Relaxed structures from a DFT study of Al on La's site next to interstitial H in La2O3 (P-3m1)

They can include metastable forms, forms that only their symmetry keeps from distorting, and reference structures, such as a clean host or a free molecule. Many lattices were held, and may come from another functional. Learned potentials proposed many of the starting structures, and made any amorphous part.

A supercell with the defect (1 Al, 1 H, 47 La and 72 O atoms, charge -1), relaxed in r2SCAN:
121
Lattice="0 13.6321 0 11.8057 -6.816 0 0 -6.816 -12.254" pbc="T T T"
O 3.963 0.032 -12.251
O 9.849 -10.229 -12.226
O 3.638 -6.964 -12.162
O 8.158 -6.976 -12.164
O 5.927 -3.046 -12.194
O 0.035 -0.067 -12.193
O 11.791 0.003 -12.189
O 7.857 0.1 -12.223
O 1.966 3.395 -12.224
La 5.908 -7.911 -10.81
La 3.931 -4.557 -10.79
La 11.791 -4.588 -10.76
La 7.867 -4.537 -10.815
La 1.976 -1.138 -10.762
La 5.909 -1.099 -10.776
La 9.826 -1.122 -10.773
La 3.899 2.3 -10.756
La 1.936 5.667 -10.759
La 9.858 -7.954 -10.745
La 0.003 -4.591 -10.725
La 7.91 2.304 -10.74
O 5.905 -5.65 -10.159
O 0.061 -2.335 -10.082
O 3.917 -2.283 -10.084
O 7.893 -2.259 -10.083
O 11.739 -2.331 -10.11
O 1.967 1.125 -10.091
O 9.837 1.133 -10.054
O 5.909 1.251 -10.101
O 3.964 4.54 -10.08
O 7.843 -9.081 -10.049
O 1.962 -5.659 -10.035
O 9.833 -5.664 -10.048
O 5.894 -7.888 -8.34
O 3.938 -4.553 -8.308
O 11.801 -4.567 -8.287
O 7.862 -4.536 -8.334
O 1.952 -1.14 -8.315
O 5.891 -1.094 -8.302
O 9.861 -1.144 -8.313
O 3.91 2.271 -8.299
O 7.901 2.292 -8.261
O 1.941 5.665 -8.291
O 11.799 -11.378 -8.241
O 9.86 -7.963 -8.243
La 5.916 -5.645 -7.668
La 3.926 -2.274 -7.682
La 7.871 -2.255 -7.688
La 11.802 -2.297 -7.655
La 1.957 1.117 -7.651
La 5.917 1.182 -7.675
La 3.952 4.562 -7.683
La 9.811 -5.677 -7.633
La 0.017 -2.291 -7.628
La 9.835 1.097 -7.612
La 7.829 4.585 -7.649
La 1.974 7.939 -7.62
O 7.825 -6.761 -6.159
O 5.895 -3.359 -6.151
O 7.897 -0.058 -6.216
O 3.894 -0.003 -6.152
O 5.846 3.485 -6.246
O 2.011 -3.371 -6.109
O 9.812 -3.421 -6.11
O 0.067 0.002 -6.069
O 1.978 3.372 -6.108
O 0.003 6.76 -6.103
O 3.909 6.805 -6.107
O 9.836 3.387 -6.041
La 5.91 -1.135 -4.769
La 3.916 2.295 -4.757
La 5.839 5.742 -4.651
La 3.908 -4.495 -4.597
La 7.874 -4.526 -4.606
La 9.849 -1.215 -4.643
La 1.977 -1.128 -4.62
La 0.024 2.222 -4.59
La 7.984 2.341 -4.644
La 1.966 5.671 -4.598
La 9.821 -8.011 -4.548
La 11.74 2.258 -4.541
O 5.931 1.17 -4.213
O 9.829 -5.692 -3.96
O 9.796 1.003 -4.018
O 7.744 4.59 -4.039
O 1.967 7.953 -3.951
O 5.886 8.013 -3.966
O 0.032 11.361 -3.958
O 4.002 -2.216 -3.931
O 7.793 -2.231 -3.945
O 2.044 1.168 -3.918
O 0.028 4.498 -3.946
O 3.93 4.476 -3.939
H 9.607 3.277 -2.936
Al 5.877 1.135 -2.398
O 7.869 -4.472 -2.169
O 1.915 -1.162 -2.19
O 9.868 -1.168 -2.207
O 5.883 -0.639 -2.171
O 4.345 2.03 -2.166
O 5.899 5.735 -2.221
O 3.936 9.15 -2.153
O 7.405 2.012 -2.129
O 0.041 2.241 -2.143
O 2.014 5.644 -2.146
O 9.788 5.744 -2.115
O 0.023 8.989 -2.113
La 9.712 1.157 -1.578
La 7.832 4.433 -1.589
La 11.717 4.477 -1.555
La 9.824 -5.637 -1.497
La 3.951 -2.155 -1.508
La 7.827 -2.133 -1.519
La 2.07 1.099 -1.503
La 0.019 4.533 -1.514
La 4.042 4.456 -1.514
La 2.009 7.929 -1.497
La 5.915 7.989 -1.524
O 5.908 -3.182 -0.123
O 2.133 3.3 -0.095
O 9.709 3.321 -0.053
